When RuO4 adsorbed on a full inhibitor layer of butyl(dimethylamino)dimethylsilane (bound by SiMe2(nBu)(NMe2) + H* → SiC6H15* + C2H7N; 0.7 per nm²) on methylated amorphous SiO2 (a model of SiOCH), with 2.8 Si-CH3 and 1.4 OH per nm² (1.45 nm² cell) is calculated with transition-state theory on optB88-vdW//r2SCAN+rVV10 (remark: not checked against measurements; one patch of a glass that a learned potential made; the slab may have a lower form; with estimated vibrations), the Arrhenius Ea for molecular desorption at 250 °C is 0.44 eV, the lg(k_des/s⁻¹), molecular desorption, T = 150 °C is 10.1, the lg(k_des/s⁻¹), molecular desorption, T = 250 °C is 11.2 and the lg(k_des/s⁻¹), molecular desorption, T = 350 °C is 11.8.